We ran HSE06 ΔSCF on r²SCAN+rVV10 geometries on a Hf atom (in C3H11HfO3Si; bonded to 3 O, and to 2 O of the surface) of the adsorbed product of the step Hf-O-H* + SiMe3(NMe2) → Hf-O-SiMe3* + HNMe2 (earlier: HfCl4 binds at O-H and loses Cl as HCl, then H2O replaces the grafted group's Cl with OH, releasing HCl (three times)) on α-cristobalite SiO2(101) with 4.9 single silanols per nm² (coverage 0.61 per nm²) (remark: its lab check passed, but had no case like this; its calibration, in a metal, may not carry over; the product may have lower forms; less sure for a transition metal in a compound) and found that its BE(Hf 4f7/2) relative to E_vac of the surface prior to adsorption (single-line experimental calibration) is 22.61 eV.

We ran HSE06 ΔSCF on r²SCAN+rVV10 geometries on a surface Hf atom (bonded to 6 O, and to N of the adsorbate; 1.2 Å below the adsorbate-free surface's top heavy atom) beside reacted SiH2(NHtBu)2 (split into C4H12NSi (on Hf and O) and C4H10N (on Hf)) on bare monoclinic HfO2(-111) (coverage 0.76 per nm²) (remark: its lab check passed, but had no case like this; its calibration, in a metal, may not carry over; other products may be lower; less sure for a transition metal in a compound) and found that its BE(Hf 4f7/2) relative to E_vac of the surface prior to adsorption (single-line experimental calibration) is 21.08 eV.

We ran PBEsol ΔSCF on r²SCAN+rVV10 geometries on a Hf atom (in Cl2H3HfN2; bonded to 2 N and 2 Cl, and to 4 N of the surface) of the adsorbed product of the step N-HfCl3* + N2H4 → N-HfCl2(NHNH2)* + HCl (earlier: HfCl4 binds at N-H and loses Cl as HCl) on Si3N4(0001) (β phase, NH2: 6.0 nm⁻², NH: 6.0 nm⁻²) (coverage 0.67 per nm²) (remark: its lab check passed, but had no case like this; its calibration, in a metal, may not carry over; the product may have lower forms; less sure for a transition metal in a compound) and found that its BE(Hf 4f7/2) relative to E_vac of the surface prior to adsorption (single-line experimental calibration) is 19.61 eV.